Relaxed structures from a DFT study of Na on In's site in InAl3As4 (P-43m)

They can include metastable forms and reference structures, such as a clean host or a free molecule. Learned potentials proposed many of the starting structures, and made any amorphous part.

A periodic cell (Al18As24In5Na, charge +1, net moment 1 μB), relaxed in HSE06:
48
Lattice="-5.7807 -5.7807 5.7807 -5.7807 5.7807 5.7807 -5.7807 0 -11.5614" pbc="T T T"
As -7.301 1.474 -7.281
Al -8.64 -2.862 -5.816
In -5.771 -0.013 -5.782
Al -8.646 2.839 -5.723
As -7.289 -1.5 -4.266
As -10.082 1.504 -4.254
As -9.913 -4.132 -4.106
Al -8.683 0.003 -2.89
Al -2.944 -0.049 -2.908
Al -11.603 2.937 -2.931
Al -5.793 2.877 -2.875
Al -11.612 -2.867 -2.841
As -7.289 -4.271 -1.489
As -10.053 -1.504 -1.494
As -4.288 -1.533 -1.49
As -13.047 1.509 -1.507
As -7.302 1.499 -1.497
As -10.075 4.25 -1.502
Na -17.154 0.105 -0.154
Al -8.679 -2.897 0.012
In -11.562 0.001 0.012
In -5.792 -0.013 -0.013
Al -8.689 2.876 0.004
As -1.459 -1.423 1.445
As -10.072 -4.273 1.508
As -13.062 -1.509 1.515
As -7.3 -1.505 1.516
As -10.063 1.5 1.518
As -4.291 1.48 1.52
As -7.305 4.273 1.496
Al -5.749 -2.874 2.874
Al -14.43 -0.049 2.945
Al -8.684 -0.001 2.905
Al -2.874 -0.039 2.862
Al -5.856 2.842 2.864
Al -11.571 2.881 2.894
As -4.09 4.084 4.084
As -7.442 -4.157 4.154
As -10.075 -1.504 4.279
As -4.279 -1.499 4.279
As -7.321 1.503 4.3
Al -8.726 -2.869 5.823
In -11.571 -0.005 5.791
In -5.772 0.018 5.765
Al -8.644 2.934 5.821
As -7.271 -1.505 7.266
As -10.061 1.506 7.273
Al -8.624 0.047 8.625

A periodic cell (Al18As24In5Na, charge +1, net moment 3 μB), relaxed in DD-RSH-CAM:
48
Lattice="-5.7807 -5.7807 5.7807 -5.7807 5.7807 5.7807 -5.7807 0 -11.5614" pbc="T T T"
As -10.057 -1.496 -7.281
As -7.269 1.504 -7.282
Al -8.649 -2.867 -5.803
In -5.762 0.002 -5.774
Al -8.642 2.876 -5.75
As -7.28 -1.495 -4.278
As -10.045 1.496 -4.281
As -9.984 -4.196 -4.214
As -13.193 4.144 -4.145
Al -11.579 -2.87 -2.89
Al -5.785 -2.889 -2.901
Al -8.66 0.003 -2.891
Al -2.901 -0.011 -2.905
Al -11.503 2.874 -2.867
Al -5.778 2.89 -2.887
As -7.29 -4.258 -1.509
As -10.049 -1.501 -1.517
As -4.285 -1.5 -1.515
As -13.053 1.511 -1.506
As -7.283 1.51 -1.505
As -10.041 4.286 -1.496
Al -8.669 -2.879 -0.004
In -11.547 -0.003 0.002
In -5.787 -0.002 -0.01
Al -8.67 2.884 -0.002
As -10.051 -4.256 1.501
As -13.052 -1.498 1.506
As -7.289 -1.498 1.509
As -10.057 1.511 1.503
As -4.284 1.512 1.501
As -7.294 4.288 1.488
Al -5.755 -2.869 2.878
Al -14.438 -0.011 2.894
Al -8.679 0.003 2.886
Al -2.916 0.036 2.916
Al -5.828 2.882 2.866
As -7.36 -4.19 4.201
As -10.059 -1.498 4.269
As -7.291 1.498 4.272
Al -8.699 2.872 5.739
Al -8.688 -2.864 5.796
In -11.574 0 5.762
In -5.778 0.014 5.775
Na -5.792 5.714 5.783
As -7.279 -1.491 7.274
As -10.069 1.502 7.275
Al -8.644 0.035 8.644
As -9.941 -1.617 9.938

A periodic cell (Al18As24In5Na, net moment 2 μB), relaxed in DD-RSH-CAM:
48
Lattice="-5.7807 -5.7807 5.7807 -5.7807 5.7807 5.7807 -5.7807 0 -11.5614" pbc="T T T"
As -10.064 -1.509 -7.273
As -7.312 1.47 -7.286
Al -8.622 -2.882 -5.828
In -5.767 -0.008 -5.811
Al -8.709 2.905 -5.826
As -7.272 -1.505 -4.282
As -10.056 1.517 -4.283
As -9.878 -4.128 -4.098
Al -11.615 -2.885 -2.855
Al -14.461 -0.056 -2.87
Al -2.927 -0.072 -2.926
Al -8.681 0.001 -2.914
Al -11.606 2.909 -2.942
Al -5.785 2.876 -2.891
As -7.285 -4.281 -1.501
As -15.855 -1.467 -1.484
As -10.052 -1.508 -1.508
As -4.271 -1.549 -1.493
As -13.052 1.477 -1.528
As -7.291 1.487 -1.513
As -10.064 4.23 -1.511
Al -8.671 -2.895 0
In -11.57 -0.008 0.009
In -5.763 -0.004 -0.019
Al -8.669 2.868 -0.001
As -10.059 -4.283 1.496
As -13.067 -1.543 1.492
As -7.283 -1.504 1.501
As -1.467 -1.45 1.463
As -10.052 1.488 1.509
As -4.286 1.475 1.529
As -7.275 4.239 1.505
Al -5.726 -2.885 2.85
Al -14.418 -0.072 2.924
Al -2.872 -0.064 2.862
Al -8.659 0.002 2.907
Al -11.559 2.876 2.886
Al -5.745 2.905 2.933
As -7.471 -4.121 4.092
As -10.067 -1.505 4.274
As -7.288 1.516 4.282
Na -5.769 -5.522 5.759
Al -8.721 -2.88 5.827
In -11.57 -0.007 5.799
In -5.777 0.012 5.776
Al -8.626 2.908 5.832
As -7.273 -1.507 7.265
As -10.032 1.47 7.28

A periodic cell (Al18As24In5Na, charge -1, net moment 1 μB), relaxed in DD-RSH-CAM:
48
Lattice="-5.7807 -5.7807 5.7807 -5.7807 5.7807 5.7807 -5.7807 0 -11.5614" pbc="T T T"
As -7.283 1.491 -7.318
In -5.766 0.005 -5.807
Al -8.693 -2.891 -5.733
Al -8.627 2.842 -5.739
As -10.042 -4.281 -4.284
As -7.272 -1.474 -4.282
As -10.082 1.515 -4.26
Al -11.523 -2.914 -2.925
Al -5.783 -2.867 -2.882
Al -8.674 0.011 -2.895
Al -14.4 0.053 -2.935
Al -2.883 0.068 -2.875
Al -11.629 2.921 -2.9
As -7.27 -4.265 -1.483
As -10.056 -1.496 -1.507
As -4.248 -1.5 -1.515
As -13.065 1.511 -1.466
As -7.289 1.521 -1.511
As -10.054 4.277 -1.533
Na -17.212 -0.107 -0.122
Al -8.665 -2.868 0.002
In -11.559 -0.009 0.005
In -5.77 0.004 -0.031
Al -8.686 2.904 -0.009
As -10.068 -4.259 1.482
As -13.076 -1.485 1.525
As -7.28 -1.469 1.492
As -10.065 1.518 1.507
As -4.259 1.498 1.487
As -7.317 4.292 1.503
Al -5.84 2.844 2.841
Al -11.561 -2.879 2.882
Al -5.835 -2.895 2.914
Al -2.875 -0.062 2.859
Al -8.677 0.011 2.89
Al -14.468 0.061 2.887
As -7.268 -4.289 4.271
As -10.06 -1.499 4.274
As -4.277 -1.519 4.274
As -7.311 1.513 4.3
Al -8.639 -2.915 5.729
In -11.557 -0.008 5.79
In -5.763 -0.003 5.759
Al -8.666 2.923 5.845
As -7.27 -1.512 7.263
As -10.087 1.511 7.294
As -7.265 4.289 7.262
As -9.855 -1.705 9.847

A periodic cell (Al18As24In5Na, charge -2), relaxed in DD-RSH-CAM:
48
Lattice="-5.7807 -5.7807 5.7807 -5.7807 5.7807 5.7807 -5.7807 0 -11.5614" pbc="T T T"
As -10.055 -1.507 -7.283
As -7.275 1.488 -7.31
Na -11.56 -5.761 -5.775
In -5.767 0.005 -5.817
Al -8.69 2.888 -5.845
Al -8.688 -2.901 -5.739
As -7.262 -1.48 -4.284
As -10.059 1.509 -4.284
As -13.074 4.242 -4.263
As -10.029 -4.241 -4.247
Al -11.525 -2.9 -2.913
Al -5.777 -2.872 -2.879
Al -14.472 -0.057 -2.866
Al -8.675 0.01 -2.902
Al -2.868 0.052 -2.882
Al -11.616 2.883 -2.903
As -7.276 -4.268 -1.485
As -10.065 -1.475 -1.493
As -4.243 -1.513 -1.511
As -13.08 1.487 -1.482
As -7.28 1.513 -1.511
As -10.051 4.262 -1.526
Al -8.67 -2.863 -0.002
In -11.581 0.001 0.02
In -5.756 0 -0.03
Al -8.671 2.903 -0.001
As -10.065 -4.267 1.481
As -13.095 -1.509 1.502
As -7.274 -1.472 1.485
As -10.061 1.512 1.509
As -4.26 1.488 1.474
As -7.288 4.265 1.518
Al -11.568 -2.872 2.872
Al -5.815 -2.898 2.906
Al -2.87 -0.056 2.858
Al -8.665 0.01 2.896
Al -14.471 0.052 2.876
Al -5.723 2.885 2.896
As -7.305 -4.245 4.242
As -10.075 -1.486 4.275
As -7.281 1.512 4.276
As -4.271 4.246 4.261
Al -8.647 -2.902 5.732
In -11.568 0.003 5.807
In -5.778 -0.013 5.774
Al -8.652 2.886 5.838
As -7.28 -1.504 7.275
As -10.067 1.488 7.305

A periodic cell (Al18As24In5Na, charge -1, net moment 1 μB), relaxed in DD-RSH-CAM:
48
Lattice="-5.7807 -5.7807 5.7807 -5.7807 5.7807 5.7807 -5.7807 0 -11.5614" pbc="T T T"
As -7.311 1.456 -7.303
Al -8.639 -2.855 -5.851
Al -8.712 2.885 -5.851
In -5.757 0.004 -5.815
Na -11.448 -5.643 -5.654
As -7.274 -1.495 -4.291
As -10.07 1.514 -4.291
As -9.853 -4.072 -4.073
Al -11.646 -2.861 -2.874
Al -5.772 -2.885 -2.892
Al -8.688 0.01 -2.92
Al -2.858 0.038 -2.868
Al -11.631 2.882 -2.926
Al -5.782 2.885 -2.906
As -7.285 -4.274 -1.502
As -10.068 -1.501 -1.519
As -4.251 -1.52 -1.519
As -13.078 1.457 -1.519
As -7.29 1.496 -1.523
As -10.071 4.228 -1.52
Al -8.679 -2.882 -0.004
In -11.577 -0.006 0.014
In -5.756 -0.001 -0.029
Al -8.664 2.882 -0.001
As -10.058 -4.282 1.489
As -13.081 -1.545 1.478
As -7.286 -1.48 1.471
As -10.059 1.499 1.501
As -4.268 1.494 1.487
As -7.298 4.263 1.516
Al -2.891 -0.073 2.838
Al -5.848 -2.92 2.887
Al -14.419 -0.062 2.92
Al -8.667 0.001 2.891
Al -5.743 2.899 2.904
As -7.275 -4.282 4.28
As -10.081 -1.492 4.262
As -4.316 -1.513 4.252
As -7.292 1.514 4.27
As -4.299 4.282 4.293
Al -8.673 -2.924 5.712
In -11.566 -0.012 5.804
In -5.79 -0.003 5.768
Al -8.65 2.896 5.826
As -7.316 -1.506 7.24
As -10.073 1.495 7.296
As -7.269 4.275 7.267
Al -8.719 -0.065 8.677

A periodic cell (Al18As24In5Na, charge +1, net moment 3 μB), relaxed in DD-RSH-CAM:
48
Lattice="-5.7807 -5.7807 5.7807 -5.7807 5.7807 5.7807 -5.7807 0 -11.5614" pbc="T T T"
As -7.303 1.478 -7.28
Al -8.643 -2.865 -5.815
In -5.77 -0.011 -5.782
Al -8.65 2.843 -5.724
As -7.291 -1.501 -4.267
As -10.081 1.503 -4.255
As -9.919 -4.139 -4.113
Al -5.792 -2.9 -2.887
Al -8.684 0.002 -2.889
Al -2.939 -0.048 -2.904
Al -11.599 2.938 -2.932
Al -5.792 2.877 -2.875
Al -11.612 -2.87 -2.845
As -7.292 -4.271 -1.491
As -10.054 -1.506 -1.496
As -4.288 -1.534 -1.492
As -13.048 1.512 -1.509
As -7.303 1.5 -1.498
As -10.074 4.249 -1.502
Na -17.155 0.103 -0.152
Al -8.679 -2.896 0.012
In -11.562 0.002 0.011
In -5.792 -0.012 -0.013
Al -8.689 2.876 0.004
As -1.458 -1.423 1.445
As -10.069 -4.273 1.511
As -13.062 -1.509 1.515
As -7.3 -1.506 1.518
As -10.062 1.5 1.519
As -4.291 1.484 1.521
As -7.305 4.273 1.496
Al -5.75 -2.877 2.877
Al -14.433 -0.049 2.941
Al -8.685 -0.002 2.906
Al -2.873 -0.034 2.862
Al -5.856 2.846 2.867
As -4.096 4.09 4.088
As -7.434 -4.165 4.162
As -10.073 -1.507 4.279
As -4.276 -1.5 4.276
As -7.321 1.503 4.3
Al -8.721 -2.872 5.822
In -11.57 -0.003 5.79
In -5.771 0.017 5.763
Al -8.643 2.935 5.818
As -7.273 -1.504 7.267
As -10.059 1.509 7.274
Al -8.627 0.047 8.628
